## Ce₄Os₃ (space group No. 12)
the RPA on the bulk modulus (on r2SCAN's orbitals) results
bulk modulus K calculated within the RPA: 115 GPa

## ordered Ta₀.₂₅Nb₀.₇₅N (space group No. 187)
the RPA on the bulk modulus (on r2SCAN's orbitals) results
bulk modulus K calculated within the RPA: 340 GPa